Calculated properties

Task: estimate the HSE06 on r2SCAN geometries result for a Ga atom (bonded to 4 O at 1.81 to 1.86 Å) in a-InGaZnO (In:Ga:Zn = 2:2:1) (quenched structure 8, no defects) (remark: such values missed their lab check; a learned potential made the glass).
Answer: ⁷¹Ga QCC (C_Q) 10.7 MHz

Q: What does LAK on r2SCAN geometries give for a Ga atom (bonded to 4 O; 2.80 Å from the defect) at an O vacancy holding two H (charge +2; as one H on metal and a hydroxyl; the missing O was bonded to 2 In and 2 Zn; nearest metals Zn at 1.9 Å, In at 2.2 Å, In at 2.2 Å, Zn at 2.6 Å and Zn at 3.5 Å) in a-InGaZnO (In:Ga:Zn = 2:1:1) (remark: such values missed their lab check; a learned potential made the glass)?
A: The ⁷¹Ga QCC (C_Q) is -20.5 MHz.

Task: estimate the HSE06 on r2SCAN geometries result for a Ga atom (bonded to 4 O; 3.27 Å from the defect) at interstitial H (charge +1; as a hydroxyl; nearest metals Ga at 2.4 Å, In at 2.7 Å, Ga at 2.8 Å, Zn at 2.9 Å and Ga at 2.9 Å) in a-InGaZnO4 (low density, 5.53 g/cc) (remark: such values missed their lab check; a learned potential made the glass).
Answer: ⁷¹Ga QCC (C_Q) -11.7 MHz

Q: What does DFT-r2SCAN give for a Ga atom (bonded to 4 O at 1.82 to 1.88 Å) (the 2nd highest in coupling of 3 such) in amorphous In-Ga oxide (In:Ga = 1:5) (defect-free, quenched sample 1) (remark: such values missed their lab check; a learned potential made the glass)?
A: The ⁷¹Ga QCC (C_Q) is -13.6 MHz and the EFG asymmetry parameter η is 0.54.

Q: What does HSE06 on r2SCAN geometries give for a Ga atom (bonded to 4 O at 1.81 to 1.88 Å) in amorphous In-Ga-Zn oxide (In:Ga:Zn = 1:1:2) (defect-free, quenched sample 3) (remark: such values missed their lab check; a learned potential made the glass)?
A: The ⁷¹Ga QCC (C_Q) is 17.1 MHz.

Q: What does LAK on r2SCAN geometries give for a Ga atom (neighbours O at 1.82, 1.85, 1.89 and 2.02 Å; nearest metal Ga at 2.80 Å; 2.25 Å from the defect) at an O vacancy (charge +2; the missing O was bonded to 2 Ga and 1 Zn; nearest metals Zn at 2.2 Å, Ga at 2.3 Å, Ga at 2.6 Å, Zn at 3.3 Å and Zn at 3.5 Å) in a-InGaZnO (In:Ga:Zn = 1:2:1) (remark: such values missed their lab check; a learned potential made the glass)?
A: The ⁷¹Ga QCC (C_Q) is 51.6 MHz and the EFG asymmetry parameter η is 0.39.

Task: estimate the DFT-r2SCAN result for a Ga atom (bonded to 4 O; 3.76 Å from the defect) at an O vacancy holding one H (charge +1; as H on metal; the missing O was bonded to 2 Ga and 1 Zn; nearest metals Zn at 1.9 Å, Ga at 2.1 Å, Ga at 2.2 Å, Ga at 3.2 Å and Zn at 3.2 Å) in a-Ga-Zn-O (cation ratio Ga:Zn = 1:1) (remark: such values missed their lab check; a learned potential made the glass).
Answer: ⁷¹Ga QCC (C_Q) -13.8 MHz and EFG asymmetry parameter η 0.80

Q: What does HSE06 on r2SCAN geometries give for a Ga atom (bonded to 4 O; 3.09 Å from the defect) at an O vacancy holding one H (charge -1; as H on metal; the missing O was bonded to 3 In; nearest metals In at 1.6 Å, In at 2.1 Å, Ga at 3.1 Å, In at 3.5 Å and In at 3.6 Å) in amorphous In-Ga oxide (In:Ga = 1:1) (remark: such values missed their lab check; a learned potential made the glass; it may ionize in a larger cell; metals trap two of the electrons, and in HSE06 such forms are almost never as stable as charge +1)?
A: The ⁷¹Ga QCC (C_Q) is 19.8 MHz.

Task: estimate the LAK on r2SCAN geometries result for a Ga atom (bonded to 4 O; 3.63 Å from the defect) at interstitial H (charge -1; as H on metal; nearest metals Ga at 1.6 Å, Zn at 1.7 Å, Ga at 2.5 Å, Ga at 3.0 Å and In at 3.0 Å) in amorphous In-Ga-Zn oxide (In:Ga:Zn = 2:3:1) (remark: such values missed their lab check; a learned potential made the glass; usually not the lowest form at this charge; includes a lasting rearrangement of the glass).
Answer: ⁷¹Ga QCC (C_Q) -13.4 MHz

Q: What does LAK on r2SCAN geometries give for a Ga atom (bonded to 4 O at 1.79 to 1.91 Å) in a-In-Ga-O (cation ratio In:Ga = 1:2) (quenched structure 2, no defects) (remark: such values missed their lab check; a learned potential made the glass; the sign means little, as η is near 1)?
A: The ⁷¹Ga QCC (C_Q) is -18.4 MHz.

Q: What does LAK on r2SCAN geometries give for a Ga atom (with a share of the trapped electrons; neighbours O at 1.81, 1.87 and 1.90 Å; nearest metal Zn at 2.40 Å; 4.15 Å from the defect) at interstitial H (charge -1; as a hydroxyl; nearest metals Zn at 2.2 Å, Ga at 2.3 Å, Zn at 2.5 Å, Zn at 2.6 Å and Zn at 2.7 Å) in a-Ga-Zn-O (cation ratio Ga:Zn = 1:5) (remark: such values missed their lab check; a learned potential made the glass; metals trap two of the electrons, and in HSE06 such forms are almost never as stable as charge +1; includes a lasting rearrangement of the glass)?
A: The ⁷¹Ga QCC (C_Q) is 21.9 MHz and the EFG asymmetry parameter η is 0.76.

Q: What does HSE06 on r2SCAN geometries give for a Ga atom (bonded to 5 O; 2.08 Å from the defect) at an O vacancy holding one H (charge -1; as H on metal; the missing O was bonded to 2 Ga and 2 Zn; nearest metals Ga at 1.4 Å, Ga at 1.7 Å, Ga at 2.1 Å, Ga at 3.0 Å and Ga at 3.6 Å) in amorphous Ga-Zn oxide (Ga:Zn = 5:1) (remark: such values missed their lab check; a learned potential made the glass; metals trap two of the electrons, and in HSE06 such forms are almost never as stable as charge +1)?
A: The ⁷¹Ga QCC (C_Q) is -20.0 MHz.

Q: What does LAK on r2SCAN geometries give for a Ga atom (bonded to 4 O; 3.84 Å from the defect) at an O vacancy (charge 0; the missing O was bonded to 3 Ga; nearest metals Ga at 1.3 Å, Ga at 1.8 Å, Ga at 1.9 Å, Ga at 3.2 Å and Ga at 3.4 Å) in Ga2O3 in the amorphous phase (remark: such values missed their lab check; a learned potential made the glass; includes a lasting rearrangement of the glass)?
A: The ⁷¹Ga QCC (C_Q) is -8.9 MHz.

Task: estimate the DFT-r2SCAN result for a Ga atom (bonded to 4 O at 1.81 to 1.99 Å) in a-InGaZnO (In:Ga:Zn = 3:2:1) (quenched structure 2, no defects) (remark: such values missed their lab check; a learned potential made the glass).
Answer: ⁷¹Ga QCC (C_Q) 28.1 MHz and EFG asymmetry parameter η 0.42

Q: What does DFT-r2SCAN give for a Ga atom (bonded to 5 O; 3.77 Å from the defect) at an O vacancy holding one H (charge -1; as H on metal; the missing O was bonded to 2 In, 1 Ga and 1 Zn; nearest metals In at 2.0 Å, In at 2.2 Å, Ga at 2.2 Å, Zn at 2.3 Å and Ga at 3.5 Å) in a-InGaZnO (In:Ga:Zn = 1:3:2) (remark: such values missed their lab check; a learned potential made the glass; metals trap two of the electrons, and in HSE06 such forms are almost never as stable as charge +1)?
A: The ⁷¹Ga QCC (C_Q) is 22.8 MHz and the EFG asymmetry parameter η is 0.09.

Q: What does r2SCAN with semicore states give for a Ga atom (bonded to 4 O at 1.79 to 1.87 Å) in a-InGaZnO (In:Ga:Zn = 1:3:6) (quenched structure 3, no defects) (remark: such values missed their lab check; a learned potential made the glass)?
A: The ⁷¹Ga QCC (C_Q) is -17.3 MHz.